Compound; Symmetry; Method; Result
MnAlGe (manganese aluminum germanide); Cm; r2SCAN; "elastic stiffness C11 189 GPa; elastic stiffness C12 58.4 GPa; elastic stiffness C13 5.7 GPa; elastic stiffness C22 150 GPa; elastic stiffness C23 75.3 GPa; elastic stiffness C33 138 GPa"
Pd6Cu2Al intermetallic; Fmmm; r2SCAN; D(EF) 0.39 per eV per atom
Mg2Ni3Ir intermetallic; P63/mmc; r2SCAN; "magnetic polarization J 0.20 T; Fermi-level spin polarization -31 %"
Fe2HfSn intermetallic; Fm-3m; r2SCAN; "elastic stiffness C11 206 GPa; elastic stiffness C12 92.6 GPa; elastic stiffness C44 93.0 GPa"
Ba2Y2Mn4O11 (barium yttrium manganese oxide); Cmmm; r²SCAN+U; V/N 12 Å^3/atom
LaYMn2Si2 (lanthanum yttrium manganese silicide); P4mm; r2SCAN; "modulus of elasticity in shear 52.5 GPa; elastic modulus 127 GPa; transverse contraction ratio 0.21; density 5.25 g/cm^3; inverse volume compressibility 73.1 GPa; universal elastic anisotropy index 0.34"
La3Ni8Sn intermetallic; R3m; r2SCAN; "avg. Bader vol. (La) 19.0 Å³; avg. Bader vol. (Ni) 14.0 Å³; avg. Bader vol. (Sn) 19.9 Å³"
Y2Pt9Al16 intermetallic; Immm; r2SCAN; resistivity × MFP, worst axis 62.3 ×10⁻¹⁶ Ω m²
EuRhGeH; P4/nmm; r2SCAN; "magnetic polarization J 1.18 T; Fermi-level spin polarization 76 %"
Ba4HfIr3O12; R-3m; r2SCAN; calculated electronic band gap 0.0 eV
VOF2; C2; r²SCAN+U; "elastic stiffness C11 135 GPa; elastic stiffness C12 -40.4 GPa; elastic stiffness C13 5.4 GPa; elastic stiffness C22 77.6 GPa; elastic stiffness C23 29.3 GPa; elastic stiffness C33 134 GPa"
Rb2CuZnF6 (rubidium copper zinc fluoride); I4/mmm; r²SCAN shifted to the HSE06 gap; "long-wavelength refractive index 1.51; clamped-ion dielectric permittivity ε(∞) 2.29; n(589 nm) 1.53; zero-frequency electronic birefringence Δn(0) 0.043; birefringence at a wavelength of 589 nm 0.049; constringence 63"
Sc2Ni2Si3; Cmcm; r2SCAN; "avg. Bader vol. (Sc) 10.7 Å³; avg. Bader vol. (Ni) 13.7 Å³; avg. Bader vol. (Si) 17.9 Å³"
Zr3SnC2 MAX phase; -; r2SCAN; resistivity × MFP, worst axis 23.6 ×10⁻¹⁶ Ω m²
Fe2Pd6Au intermetallic; C2/m; r2SCAN; "Fe 3d contribution to N(EF) in states per eV per Fe atom 0.96; Pd 4d contribution to N(EF) in states per eV per Pd atom 0.40; Au 5d contribution to N(EF) in states per eV per Au atom 0.12"
NbPd12Zn3 intermetallic; P4/mmm; r2SCAN; "unscreened plasma energy of the conduction electrons 3.69 eV; smallest eigenvalue of the unscreened plasma frequency tensor 2.76 eV; quasi-static Q_LSPR (−ε1/ε2) at 633 nm 0.35; fraction of incident sunlight absorbed by an opaque specimen 35 %; daylight transmission at 10 nm thickness 19 %; width of the energy range where the principal components of Re ε differ in sign 0.00 eV"
V4FeRu intermetallic; P4/mmm; r2SCAN; "modulus of elasticity in shear 97.7 GPa; elastic modulus 249 GPa; transverse contraction ratio 0.27; density 7.67 g/cm^3; inverse volume compressibility 182 GPa; universal elastic anisotropy index 0.06"
CmHO; F-43m; HSE06; calculated electronic band gap 3.6 eV
PtCuSi; Pnma; r2SCAN; "Pt 5d contribution to N(EF) in states per eV per Pt atom 0.17; Cu 3d contribution to N(EF) in states per eV per Cu atom 0.12; Si 3p contribution to N(EF) in states per eV per Si atom 0.35"
Rb2VCl4; I4/mmm; r²SCAN+U+rVV10; "Vzz at the Rb nucleus -0.78 ×10²¹ V/m²; electric field gradient asymmetry η at the rubidium nucleus 0.00; magnitude of CQ(Rb) 2.52 MHz; highest ν_NQR(Rb) 1.26 MHz; Vzz at the V nucleus -1.25 ×10²¹ V/m²; electric field gradient asymmetry η at the vanadium nucleus 0.00"
Rb2KTl3F6 (rubidium potassium thallium fluoride); C2/m; r2SCAN; "hole effective mass along b 3.2 m₀; hole mass along an axis tilted 29° from [101] 4.2 m₀; hole mass along an axis tilted 13° from [10−1] 20 m₀"
Li2FeV(P2O7)2; P1; r²SCAN+U; formation energy from the elements -2.5 eV/atom
InGaTe3 (indium gallium telluride); P21/c; HSE06; "calculated smallest valence-to-conduction band separation at the same k-point 1.20 eV; calculated Eg (with SOC) 0.98 eV; calculated min. direct gap (incl. SOC) 0.98 eV"
SrZn4; I4/mmm; r2SCAN; "width of the energy range where the principal components of Re ε differ in sign 0.00 eV; average imaginary part of the interband relative permittivity (800–2500 nm) 30"